Computed values

Task: estimate the DFT (r2SCAN) result for YPt$_3$ deposited on ZnO(000$\bar{1}$).
Answer: energy per unit interface area -1.29 J/m^2